compound  case  theory  remark  result
a C dangling bond (backed by three Si) near the interface of Al2O3 on 4H-SiC(0001)  1.0 Å into the 4H-SiC from interface 2, the C face, (000-1), of 4H-SiC against Al2O3  hybrid DFT (HSE06)  one site in one model; one charge is only metastable; this method failed its lab check  ε(+1/0) − E_VBM, 4H-SiC -0.20 eV
the aqueous cleavage of the Al-O bond of [Al(OH)3-OSi(OH)3]⁻ (a cluster model of a silicate of Al) by OH⁻  3 further explicit waters, etchant at 1 mol/L, hydrolysis  ωB97M-V/SMD//B3LYP-D4  this method missed its lab check; continuum solvation is poor at so high a charge; the metal has fewer neighbors than in many solids, so may react far more easily than its film; the metal may hold too few waters; ωB97M-V's barriers on metals are below measured ones; forms with a further bridge, which can be much lower, were left out  gas-phase electronic contribution to the activation free energy at 25 °C 55.7 kJ/mol; continuum solvation component of the Gibbs free energy barrier at 25 °C -13.4 kJ/mol; zero-point vibrational energy (ZPVE) contribution to the Gibbs energy of activation at 25 °C -5.2 kJ/mol; thermal enthalpy contribution to ΔG‡ at 25 °C -0.6 kJ/mol; -TΔS term in the Gibbs free energy barrier at 25 °C 2.6 kJ/mol
interstitial H in amorphous In-Ga-Zn-O with an In:Ga:Zn atomic ratio of 1:3:2  charge +1, as a hydroxyl whose O is bonded to Ga at 1.88 Å, In at 2.59 Å, with the next O 2.25 Å from H  DFT (r2SCAN)  a learned potential made the glass; this method's wavenumbers just missed their lab check  O-H stretching mode frequency (harmonic) 3694 cm⁻¹; bond length d(O-H) 0.968 Å; q_Bader(H) 0.57 e
wurtzite ZnO co-doped with Li (16.7% of cation sites) and In (16.7% of cation sites)  stress-free, one quasi-random Zn32Li8In8O48 cell  r2SCAN+rVV10  -  volume per cation 23.95 Å3; axial ratio c/a 1.560; mean wurtzite u value 0.3900